* luzonite Ga3AlAs4 in P-43m, Sr on Al's site, an ordered alloy: DD-RSH-CAM (remark: a lower state may be missing; this method missed its lab check on levels) zero phonon line (electron capture at charge 0) 1.37 eV, relaxation energy (electron capture at charge 0) 0.10 eV, mean phonon energy (electron capture at charge 0) 24 meV, classical barrier to nonradiative capture (electron capture at charge 0) 4.20 eV, emission peak if radiative (electron capture at charge 0) 1.27 eV, emission width at 300 K (electron capture at charge 0) 0.17 eV
* amorphous In-Ga-Zn oxide (In:Ga:Zn = 2:1:3), Ga atom (neighbours O at 1.85, 1.93, 1.94 and 2.05 Å; H at 1.65 Å; nearest metal Zn at 2.70 Å; 1.65 Å from the defect) at interstitial H (charge -1; as H on metal; nearest metals Ga at 1.6 Å, In at 1.9 Å, Zn at 2.7 Å, Zn at 3.0 Å and Ga at 3.2 Å): HSE06 on r2SCAN geometries (remark: such values missed their lab check; a learned potential made the glass; usually not the lowest form at this charge; the sign means little, as η is near 1) quadrupole coupling C_Q of ⁷¹Ga -12.8 MHz, field-gradient asymmetry η 0.98
* surface reaction Ru(C2H5)Cl(CO)3* + H* ⟶ RuCl(CO)3* + C2H6* on the Al/Ru-terminated RuAl(110) slab: harmonic transition-state theory on RPBE//rev-vdW-DF2 (remark: a ligand is bound by another atom than usual) log10 of the forward rate constant in s⁻¹ (200 °C, per site at unit coverages) -4.2, log10 of the forward rate constant in s⁻¹ (300 °C, per site at unit coverages) -0.8, log10 of the forward rate constant in s⁻¹ (400 °C, per site at unit coverages) 1.6
* m-zirconium(IV) oxide, C_O–Ge_Zr complex, charge +4, at a 3-fold site of O, C1 symmetry, local vibrational mode: the 2nd highest of 3, mainly a stretch of O-C: r²SCAN (remark: its lab check passed, but had no case like this) harmonic wavenumber 1408 cm-1, harmonic wavenumber (¹³C in place of ¹²C at the defect's C) 1372 cm-1, harmonic wavenumber (¹⁸O in place of ¹⁶O at an O 1.28 Å from the defect's C) 1381 cm-1
* beta-gallium sesquioxide in C2/m, Be_Ga–Si_Ga complex, charge-state-specific ground-state geometry: DD-r2SCAN (remark: not checked against measurements) lowest principal value of the elastic dipole (positive if it expands the crystal) (charge 0) -18.0 eV, middle principal value of the elastic dipole (positive if it expands the crystal) (charge 0) -16.3 eV, highest principal value of the elastic dipole (positive if it expands the crystal) (charge 0) -11.8 eV
* gaseous LaCl2(NHtBu), name: (tert-butylamido)dichlorolanthanum: ωB97X-D3(BJ) Hirshfeld charge on the La atom 0.89 e, least positive Hirshfeld charge on one Cl atom -0.37 e, most positive Hirshfeld charge on one Cl atom -0.36 e, Hirshfeld charge on the tert-butylamido ligand -0.17 e
* Si dangling bond (backed by two O and one Si) with added S near the interface of SiO2 on Si0.75Ge0.25(110) strained to Si, distance from interface 1 into the amorphous SiO2: 1.4 Å: HSE (remark: one site in one model; the passivant also bonds to other atoms; this method missed its lab check) isotropic Si-29 hyperfine coupling of the atom with the most spin (charge state 0) -174.8 MHz
* hydroxyl-terminated α-Al2O3(0001) (15.3 μ-OH/nm²), band of the Al-O stretch of OH bonded to two Al (3 modes per cell) at the reacting site after the step O-H* + HfCl4 → O-HfCl3* + HCl, lateral cell size 1.4 nm²: r2SCAN+rVV10 (remark: the product may have lower forms) mean length of the stretching bonds 1.800 Å, Cartesian force constant between the bond's two atoms (along the bond) 11.9 eV/Å²
* a-In–Ga–Zn–O with cation ratio In:Ga:Zn = 1:3:2, O atom (bonded to 1 In and 2 Ga; 2.88 Å from the defect) at an O vacancy (charge +2; the missing O was bonded to 3 Ga; nearest metals Ga at 1.9 Å, Ga at 2.1 Å, Ga at 2.4 Å, Ga at 3.3 Å and Ga at 3.3 Å): r²SCAN (remark: such values missed their lab check; a learned potential made the glass; includes a lasting rearrangement of the glass) quadrupole coupling C_Q of ¹⁷O 4.69 MHz, field-gradient asymmetry η 0.66
* monolayer of MoS2, then modified (S replaced by O: 8.6 per nm²), recoil ejection of MoO from the surface, kick along the outward normal to the group MoO as a whole with ligands that it shared with its neighbours, which has 3 Mo-S, 2 Mo-O and 2 O-Mo bonds to the surface and whose Mo lies 1.63 Å below the highest atom, 1.40 nm² cell at 0 K: RPBE on r2SCAN geometries (remark: not checked against measurements) frozen-atom removal energy (to take neutral MoO far away with every atom frozen) 12.95 eV
* zinc-blende gallium monophosphide, Ir_Ga, net magnetization 0 μB (q = 0), 1 μB (q = -1), metastable geometry for q = -1: HISS (remark: the spin is unsure; such values missed their lab check) vertical emission energy if radiative (electron capture at charge 0) 0.97 eV, vertical photoionization energy (electron release from charge -1) 1.33 eV, vertical emission energy if radiative (hole capture at charge -1) 1.21 eV, vertical photoionization energy (hole release from charge 0) 1.57 eV
* hydroxyl-covered monoclinic HfO2(-111) with OH densities of 2.3 nm⁻² (terminal) and 2.3 nm⁻² (bridging), C atom (in C12H29N3Ta; bonded to 3 H and C; one of 7 alike) of the adsorbed product of the step O-H* + Ta(NtBu)(NEt2)3 → O-Ta(NtBu)(NEt2)2* + HNEt2, θ = 0.76 nm⁻²: HSE06 ΔSCF on r2SCAN+rVV10 geometries (remark: its lab check passed, but had no case like this; the product may have lower forms) core-level C 1s binding energy (from the vacuum level of the adsorbate-free surface, calibrated to one measured line) 289.94 eV
* a-In–Ga–Zn–O with cation ratio In:Ga:Zn = 3:2:1, O atom (bonded to 3 In and 1 Zn; 3.85 Å from the defect) at an O vacancy holding one H (charge -1; as H on metal; the missing O was bonded to 4 In; nearest metals In at 1.9 Å, In at 2.1 Å, In at 2.4 Å, In at 2.9 Å and Ga at 3.5 Å): r²SCAN (remark: such values missed their lab check; a learned potential made the glass; it may ionize in a larger cell; metals trap two of the electrons, and in HSE06 such forms are almost never as stable as charge +1) quadrupole coupling C_Q of ¹⁷O 3.37 MHz, field-gradient asymmetry η 0.38
* Cu3Sn in Pmmn, D0ₐ-type (b < c < a), uniaxial tensile stress along [001]: r²SCAN true tensile stress (at 1% tensile strain) 0.79 GPa, true tensile stress (at 2.5% tensile strain) 1.88 GPa, true tensile stress (at 5% tensile strain) 3.52 GPa, true tensile stress (at 7.5% tensile strain) 4.96 GPa, true tensile stress (at 10% tensile strain) 5.88 GPa, true tensile stress (at 12.5% tensile strain) 6.38 GPa
* amorphous ternary oxide containing indium and zinc in a mole ratio of 2 to 1, O atom (neighbours Zn at 2.02 Å (which has 4 O), In at 2.15 Å (6 O), Zn at 2.16 Å (4 O), In at 2.26 Å (6 O); 3.03 Å from the defect) at interstitial H (charge -1; as H on metal; nearest metals Zn at 1.6 Å, Zn at 2.2 Å, Zn at 2.7 Å, In at 2.8 Å and Zn at 3.0 Å): r²SCAN (remark: not checked against measurements; a learned potential made the glass; usually not the lowest form at this charge; includes a lasting rearrangement of the glass; without the cell's charged background, about 0.2 eV higher per unit of positive charge; with the core hole its sign may differ) initial-state O 1s binding-energy shift (relative to its element's mean in the defect-free film) -0.10 eV, initial-state O 1s binding-energy shift (relative to the same atom without the defect) -0.27 eV
* Ti2N (dititanium nitride) in P42/mnm, I_i, energetically preferred site, I surrounded by 8 Ti and 3 N, off-site Ti/N host atoms: r²SCAN (remark: rough, from a coarse k-mesh) relaxation volume 22.0 Å³
* initially clean Mo(110) with 1.2 N atoms added per nm², recoil ejection of MoN from the surface, MoN with its shared ligands kicked outward normal to the surface, its Mo bonded to 10 surface Mo atoms and its N atoms making 3 bonds to surface Mo, Mo 1.10 Å under the uppermost atom, 0.84 nm², 0 K, one run at 9.319 eV recoil, fragment being the kicked atoms carrying any ligands that held on, minus any that split away: r2SCAN molecular dynamics force pulling the departing fragment back (at 147.86 fs) 4.37 eV/Å, force pulling the departing fragment back (at 201.01 fs) 4.31 eV/Å, force pulling the departing fragment back (at 228.41 fs) 0.17 eV/Å
* amorphous ternary oxide containing gallium and zinc in a mole ratio of 1 to 5, O atom (bonded to 1 Ga and 2 Zn; 3.67 Å from the defect) at interstitial H (charge -1; as H on metal; nearest metals Zn at 1.7 Å, Ga at 1.8 Å, Zn at 2.2 Å, Zn at 3.0 Å and Zn at 3.1 Å): r²SCAN (remark: not checked against measurements; a learned potential made the glass; usually not the lowest form at this charge; without the cell's charged background, about 0.2 eV higher per unit of positive charge; with the core hole its sign may differ) initial-state O 1s binding-energy shift (relative to its element's mean in the defect-free film) -0.73 eV, initial-state O 1s binding-energy shift (relative to the same atom without the defect) -0.23 eV
* amorphous In-Ga oxide (In:Ga = 2:1), Ga atom (bonded to 4 O; 3.94 Å from the defect) at an O vacancy (charge +2; the missing O was bonded to 3 In; nearest metals In at 2.3 Å, In at 2.6 Å, Ga at 2.9 Å, In at 3.3 Å and Ga at 3.4 Å): LAK on r2SCAN geometries (remark: such values missed their lab check; a learned potential made the glass) quadrupole coupling C_Q of ⁷¹Ga -17.3 MHz
* TiB2 (titanium diboride) in P6/mmm, vacancy-mediated Sc diffusion, occupying the Ti lattice site, associated with a missing Ti atom: PBEsol on r2SCAN geometries (remark: not checked against measurements; activation energies built on it missed their lab check) migration barrier (within the (001) plane) 6.16 eV, upper bound on the migration barrier (in all three dimensions) 9.38 eV, top of the highest hop in which the guest moves (above the lowest guest-vacancy pair) 5.33 eV
* SiH3N(CH3)2 adsorbed on Si-terminated CoSi2(111) precovered with 0.7 iPr-dad per nm², 1.49 nm² cell, iPr-dad: 1,4-diisopropyl-1,4-diazabutadiene: RPBE//rev-vdW-DF2 (remark: the same calculation in rev-vdW-DF2 missed its lab check on clean surfaces; it may split as it lands; the clean surface's cell may differ in width) change in adsorption energy from the clean surface (positive if weaker) 0.20 eV
* C-for-Si substitution in the near-interface region of the SiO2/4H-SiC(11-20) stack, mixed C/O coordination (1 C, 3 O), 0.6 Å inside a-SiO2 from interface 2: HSE (remark: one site in one model) net spin moment (charge state +2) 0.00 μB, length of the C atom's shortest bond, to O (charge state +2) 1.284 Å, intrinsic atomic orbital (IAO) charge of the C atom (charge state +2) 0.63 e
* P on Si's site with added H near the interface of HfO2/SiO2 on Si(001), 7.2 Å into the Si from interface 1, the upper (001) face of Si against SiO2: r²SCAN (remark: one site in one model; the passivant doesn't stay bonded at the defect; this method missed its lab check) Si-H bond length (charge state 0) 1.613 Å, harmonic Si-H stretch wavenumber (charge state 0) 1377 cm-1, harmonic Si-D stretch wavenumber (charge state 0) 991 cm-1, anharmonic Si-D stretch wavenumber (charge state 0) 917 cm-1
* gas-phase silyl group transfer between WOF4 and SiH2Cl2 producing WO(SiHCl2)F3 and HF: transition-state theory with Eckart tunneling on CCSD(T)//ωB97X-D3(BJ) (ωB97X-V for some structures) (remark: not checked against measurements; its basis overbinds saddles with such heavy atoms, so the barrier is probably too low) log10 of the rate constant in cm³ molecule⁻¹ s⁻¹ (100 °C, high-pressure limit) -42.7, log10 of the rate constant in cm³ molecule⁻¹ s⁻¹ (200 °C, high-pressure limit) -36.7, log10 of the rate constant in cm³ molecule⁻¹ s⁻¹ (300 °C, high-pressure limit) -32.8, log10 of the rate constant in cm³ molecule⁻¹ s⁻¹ (400 °C, high-pressure limit) -30.0